DFT results

- non-crystalline InGaZnO4, O atom (bonded to 1 In, 1 Ga and 2 Zn; 3.43 Å from the defect) at interstitial H (charge -1; as H on metal; nearest metals Ga at 1.6 Å, In at 2.1 Å, In at 2.7 Å, Zn at 3.3 Å and In at 3.4 Å): HSE06 on r2SCAN geometries (remark: such values missed their lab check; a learned potential made the glass; usually not the lowest form at this charge) quadrupole coupling C_Q of ¹⁷O -3.38 MHz